First-principles data

compound & functional & result \\
\hline
Ir2P(110) on CaS(100), coincidence cell 2 & r2SCAN+rVV10 & minimum atom–atom distance between film and substrate 2.47 angstrom; interface dipole potential step ΔV 1.72 eV \\
Bi4Se3(0001) on MoO3(100) & r2SCAN+rVV10 & minimum atom–atom distance between film and substrate 2.97 angstrom; interface dipole potential step ΔV -2.05 eV \\
Ta2N(10-10) on GaPO4(10-10) & r2SCAN+rVV10 & minimum atom–atom distance between film and substrate 2.15 angstrom \\
SiO2(001) (P41212) on NiSi3P4(102) & r2SCAN+rVV10 & minimum atom–atom distance between film and substrate 1.62 angstrom \\
Fm-3m TaN(100) on Pnma YF3(010) & r2SCAN+rVV10 & minimum atom–atom distance between film and substrate 2.15 angstrom; interface dipole potential step ΔV 0.444 eV \\
TbHg(100) on SrO(100), coincidence cell 2 & r2SCAN+rVV10 & minimum atom–atom distance between film and substrate 2.08 angstrom; interface dipole potential step ΔV 2.71 eV \\
TiSi(210) on In2O3(100), coincidence cell 2 & r2SCAN+rVV10 & minimum atom–atom distance between film and substrate 1.76 angstrom \\
V(110) on ZnSe(100) & r2SCAN+rVV10 & minimum atom–atom distance between film and substrate 2.42 angstrom; interface dipole potential step ΔV 1.29 eV \\
Cmmm BiTi8O7(010) on Pnma BaCl2(001) & r2SCAN+rVV10 & minimum atom–atom distance between film and substrate 2.64 angstrom; interface dipole potential step ΔV 0.359 eV \\
TbMg(110) on CdF2(110) & r2SCAN+rVV10 & minimum atom–atom distance between film and substrate 1.98 angstrom; interface dipole potential step ΔV 0.0307 eV \\
NiSb(10-11) on cubic ZnS(110) & r2SCAN+rVV10 & minimum atom–atom distance between film and substrate 2.17 angstrom; interface dipole potential step ΔV -0.233 eV \\
LuRh2(100) on LiCl(100) & r2SCAN+rVV10 & minimum atom–atom distance between film and substrate 2.46 angstrom; interface dipole potential step ΔV 1.65 eV \\
KF(100) on Ca2Ta2O7(100) & r2SCAN+rVV10 & minimum atom–atom distance between film and substrate 2.04 angstrom; interface dipole potential step ΔV -1.88 eV \\
Fm-3m TiN(100) on P-62m Pd2Si(10-10) & r2SCAN+rVV10 & minimum atom–atom distance between film and substrate 2.21 angstrom; junction contact potential -1.81 eV \\
RuO2(101) on CaAl4O7(100) & r2SCAN+rVV10 & minimum atom–atom distance between film and substrate 1.86 angstrom; interface dipole potential step ΔV 0.712 eV \\
Ag(111) on SnO2(110), coincidence cell 4 & r2SCAN+rVV10 & minimum atom–atom distance between film and substrate 2.13 angstrom; interface dipole potential step ΔV -1.52 eV \\